crystal  symmetry  system  method  remark  work function [eV]  measured
WGeSi  C2/m  (001) surface, 18.3 Å film  WC  -  4.80  -
TiWS<sub>2</sub>Se<sub>2</sub>  -  2D form  PBE  -  5.79  -
WGe<sub>2</sub> (tungsten digermanide)  I4/mmm  (001) facet, t<sub>film</sub> = 16.4 Å  PBEsol  -  4.56  -
TaC (tantalum carbide)  -  film, in (110) orientation,, ≈9 Å thick, Ta → Nb substitution at the outermost Ta sites  PBEsol  -  3.87  -
TiSnSe<sub>4</sub>  P2/m  2D form, 1 ML  vdW-DF2  -  6.08  -
HfSeTe  P3m1  sheet, 4 layers  LDA  doubtful  5.14  -
LaPd<sub>2</sub>Sb<sub>2</sub>  P4/nmm  (100) facet, t<sub>film</sub> = 4.6 Å  r2SCAN  -  4.34  -
MnP-type NiSi  Pnma  (001) surface, 11.3 Å film  r2SCAN  -  4.50  NiSi (Pnma): work function = 4.84 eV (approximate value)
CsCl-type YIr  -  (110) facet, t<sub>film</sub> = 14.3 Å  r2SCAN  -  3.78  -
rutile vanadium dioxide  -  (001) facet, t<sub>film</sub> = 5.6 Å  PBEsol  -  4.81  VO2 (P21/c): work function = 4.81 eV
MnP-type palladium monosilicide  Pnma  (100) facet, t<sub>film</sub> = 13.9 Å  PBEsol  -  4.95  -
Ti<sub>2</sub>SeS  P-6m2  (11-20) facet, t<sub>film</sub> = 11.5 Å  vdW-DF-cx  -  3.57  -
BaPbSO<sub>6</sub>  F-43m  (110) facet, t<sub>film</sub> = 8.8 Å  PBEsol  doubtful: the cell's symmetry or starting geometry may have kept it from a lower structure  5.45  -
ScSbSe<sub>2</sub>Te  R3m  2D form, 3 monolayers  rev-vdW-DF2  doubtful  6.28  -
CdSnSbBi  R3m  (11-20) surface, 9.4 Å film  PBE+D3(BJ)  doubtful  4.19  -
Ag2CuSn  Pmn21  (100) surface, 6.9 Å film  PBEsol  -  4.56  -
Sn<sub>2</sub>PtS<sub>4</sub>Se<sub>2</sub>  -  point defect Sb<sub>Se</sub> in a sheet, 1 out of 6  PBE  doubtful  5.77  -
YCI  C2/m  2D form, 1 ML  r²SCAN+rVV10  -  4.40  -
YFe<sub>2</sub>B<sub>2</sub>  I4/mmm  (100) facet, t<sub>film</sub> = 5.4 Å  PBE  -  4.06  -
1H-CaAlSi  -  (11-20) facet, t<sub>film</sub> = 10.5 Å  PBE+D3  -  4.31  -
ZrTiSi4  Amm2  (010) surface, 5.4 Å film  PBEsol  -  4.44  -
ThAgPO  P4/nmm  (100) surface, 5.9 Å film  PBEsol  -  3.61  -
ScVSi<sub>2</sub>  Pmn2<sub>1</sub>  (100) facet, t<sub>film</sub> = 7.2 Å  PBE  -  3.90  -
VS<sub>2</sub> (vanadium disulfide)  P-3m1  2D form, 2 monolayers  PBE+D3(BJ)  -  5.52  -